First-principles data

tetragonal La$_2$Ni$_3$PtSn$_4$ [#115] by r²SCAN => field gradient Vzz (La) 2.23 ×10²¹ V/m², field gradient's asymmetry (La) 0.61, quadrupole coupling size (La) 11.1 MHz, highest NQR line (La) 2.29 MHz
trigonal Rb$_2$NbF$_6$ [#164] by r²SCAN => field gradient Vzz (Rb) -2.50 ×10²¹ V/m², field gradient's asymmetry (Rb) 0.00, quadrupole coupling size (Rb) 8.08 MHz, highest NQR line (Rb) 4.04 MHz, field gradient Vzz (Nb) -9.23 ×10²¹ V/m², field gradient's asymmetry (Nb) 0.00
tetragonal AgFeOSe [#129] by r²SCAN => field gradient Vzz (Ag) 8.66 ×10²¹ V/m², field gradient's asymmetry (Ag) 0.07, field gradient Vzz (Fe) -1.37 ×10²¹ V/m², field gradient's asymmetry (Fe) 0.03, field gradient Vzz (O) -3.54 ×10²¹ V/m², field gradient's asymmetry (O) 0.03
tetragonal Hf$_2$TiZn$_5$ [#139] by r²SCAN => field gradient Vzz (Hf) 8.33 ×10²¹ V/m², field gradient's asymmetry (Hf) 0.00, quadrupole coupling size (Hf) 679 MHz, highest NQR line (Hf) 145 MHz, field gradient Vzz (Ti) -3.12 ×10²¹ V/m², field gradient's asymmetry (Ti) 0.00
tetragonal SrCaLa$_2$Ni [#123] by r²SCAN => field gradient Vzz (Sr) -0.59 ×10²¹ V/m², field gradient's asymmetry (Sr) 0.00, quadrupole coupling size (Sr) 4.34 MHz, highest NQR line (Sr) 0.723 MHz, field gradient Vzz (Ca) -5.59 ×10²¹ V/m², field gradient's asymmetry (Ca) 0.00
monoclinic Er$_2$SiO$_5$ [#14] by r²SCAN => field gradient Vzz (Si) 2.98 ×10²¹ V/m², field gradient's asymmetry (Si) 0.83
tetragonal Sr$_2$PdCu$_3$Sb$_4$ [#115] by r²SCAN => field gradient Vzz (Sr) -1.07 ×10²¹ V/m², field gradient's asymmetry (Sr) 0.83, quadrupole coupling size (Sr) 7.89 MHz, highest NQR line (Sr) 1.24 MHz, field gradient Vzz (Pd) 0.65 ×10²¹ V/m², field gradient's asymmetry (Pd) 0.00
tetragonal Ni$_2$AgAl$_3$ [#123] by r²SCAN => field gradient Vzz (Ni) 0.49 ×10²¹ V/m², field gradient's asymmetry (Ni) 0.00, quadrupole coupling size (Ni) 1.93 MHz, highest NQR line (Ni) 0.967 MHz, field gradient Vzz (Ag) 2.30 ×10²¹ V/m², field gradient's asymmetry (Ag) 0.00